Simulation summary

N_S in free-standing monolayer 2H-MoS2 under 2% biaxial tensile strain; rev-vdW-DF2 (remark: not checked against measurements); formation energy of the neutral defect, referenced to N2 gas and α-S: 1.94 eV